Computed values

[DFT-r2SCAN] amorphous In-Ga-Zn-O (In:Ga:Zn = 1:1:2), Ga atom (bonded to 4 O; 3.32 Å from the defect) at an O vacancy holding one H (charge +1; as H on metal; the missing O was bonded to 1 In, 1 Ga and 2 Zn; nearest metals Zn at 1.6 Å, In at 2.0 Å, Ga at 2.5 Å, Zn at 3.1 Å and Zn at 3.3 Å) (remark: such values missed their lab check; a learned potential made the glass; includes a lasting rearrangement of the glass): ⁷¹Ga quadrupolar coupling constant C_Q = 11.7 MHz, asymmetry parameter of the nuclear quadrupole interaction = 0.80
[LAK on r2SCAN geometries] amorphous InGaZnO4 (cooled at 270 K/ps), Ga atom (bonded to 4 O; 2.22 Å from the defect) at interstitial H (charge -1; as a hydroxyl; nearest metals Ga at 2.2 Å, Ga at 2.3 Å, Ga at 2.6 Å, Zn at 2.7 Å and Ga at 2.8 Å) (remark: such values missed their lab check; a learned potential made the glass; metals trap two of the electrons, and in HSE06 such forms are almost never as stable as charge +1; includes a lasting rearrangement of the glass): ⁷¹Ga quadrupolar coupling constant C_Q = 10.5 MHz
[HSE06 on r2SCAN geometries] amorphous In-Ga-Zn-O (In:Ga:Zn = 2:1:1), Ga atom (bonded to 5 O; to 4 O without the defect; 2.38 Å from the defect) at interstitial H (charge -1; as a hydroxyl; nearest metals Ga at 2.4 Å, In at 2.7 Å, In at 2.9 Å, Zn at 2.9 Å and In at 3.1 Å) (remark: such values missed their lab check; a learned potential made the glass; the structure isn't a minimum in HSE06; it may ionize in a larger cell; metals trap two of the electrons, and in HSE06 such forms are almost never as stable as charge +1; includes a lasting rearrangement of the glass): ⁷¹Ga quadrupolar coupling constant C_Q = -17.4 MHz
[HSE06 on r2SCAN geometries] amorphous In-Ga-Zn-O (In:Ga:Zn = 1:3:2), Ga atom (bonded to 4 O; 3.91 Å from the defect) at an O vacancy (charge +2; the missing O was bonded to 2 In and 2 Zn; nearest metals In at 2.0 Å, In at 2.2 Å, Zn at 2.7 Å, Zn at 3.2 Å and Zn at 3.7 Å) (remark: such values missed their lab check; a learned potential made the glass): ⁷¹Ga quadrupolar coupling constant C_Q = 15.1 MHz
[LAK on r2SCAN geometries] non-crystalline Ga2O3, Ga atom (bonded to 5 O at 1.85 to 2.25 Å), pristine structure from quench run 4 (remark: such values missed their lab check; a learned potential made the glass): ⁷¹Ga quadrupolar coupling constant C_Q = -18.1 MHz
[DFT-r2SCAN] a-Ga-Zn-O (cation ratio Ga:Zn = 1:2), Ga atom (with a share of the trapped electrons; neighbours O at 1.85, 1.91 and 1.99 Å; nearest metal Ga at 2.42 Å; 1.72 Å from the defect) at an O vacancy (charge 0; the missing O was bonded to 2 Ga and 2 Zn; nearest metals Ga at 1.6 Å, Ga at 1.7 Å, Zn at 2.6 Å, Zn at 2.8 Å and Zn at 3.3 Å) (remark: such values missed their lab check; a learned potential made the glass; includes a lasting rearrangement of the glass): ⁷¹Ga quadrupolar coupling constant C_Q = -29.1 MHz, asymmetry parameter of the nuclear quadrupole interaction = 0.47
[LAK on r2SCAN geometries] amorphous Ga-Zn oxide (Ga:Zn = 5:1), Ga atom (bonded to 4 O at 1.79 to 1.89 Å) (the higher in coupling of 2 such), defect-free, quenched sample 2 (remark: such values missed their lab check; a learned potential made the glass): ⁷¹Ga quadrupolar coupling constant C_Q = 19.5 MHz
[LAK on r2SCAN geometries] a-Ga-Zn-O (cation ratio Ga:Zn = 1:1), Ga atom (bonded to 4 O at 1.83 to 1.85 Å), pristine structure from quench run 1 (remark: such values missed their lab check; a learned potential made the glass): ⁷¹Ga quadrupolar coupling constant C_Q = -16.4 MHz
[HSE06 on r2SCAN geometries] amorphous In-Ga-Zn-O (In:Ga:Zn = 3:1:1), Ga atom (bonded to 5 O; 3.71 Å from the defect) at an O vacancy (charge +2; the missing O was bonded to 3 In; nearest metals In at 2.2 Å, In at 2.2 Å, In at 2.7 Å, In at 3.4 Å and In at 3.6 Å) (remark: such values missed their lab check; a learned potential made the glass; includes a lasting rearrangement of the glass): ⁷¹Ga quadrupolar coupling constant C_Q = -18.1 MHz
[DFT-r2SCAN] amorphous In-Ga-Zn-O (In:Ga:Zn = 2:2:1), Ga atom (bonded to 5 O; 3.45 Å from the defect) at interstitial H (charge -1; as a hydroxyl; nearest metals Ga at 2.4 Å, In at 2.6 Å, In at 2.6 Å, In at 2.6 Å and In at 2.9 Å) (remark: such values missed their lab check; a learned potential made the glass; it may ionize in a larger cell; metals trap two of the electrons, and in HSE06 such forms are almost never as stable as charge +1; the sign means little, as η is near 1): ⁷¹Ga quadrupolar coupling constant C_Q = -17.3 MHz, asymmetry parameter of the nuclear quadrupole interaction = 0.97
[DFT-r2SCAN] amorphous In-Ga-Zn oxide (In:Ga:Zn = 1:2:1), Ga atom (bonded to 4 O at 1.83 to 1.89 Å) (the lower in coupling of 2 such), defect-free, quenched sample 4 (remark: such values missed their lab check; a learned potential made the glass): ⁷¹Ga quadrupolar coupling constant C_Q = -16.0 MHz, asymmetry parameter of the nuclear quadrupole interaction = 0.70
[HSE06 on r2SCAN geometries] amorphous In-Ga oxide (In:Ga = 1:2), Ga atom (bonded to 5 O at 1.89 to 1.99 Å), defect-free, quenched sample 2 (remark: such values missed their lab check; a learned potential made the glass): ⁷¹Ga quadrupolar coupling constant C_Q = -17.6 MHz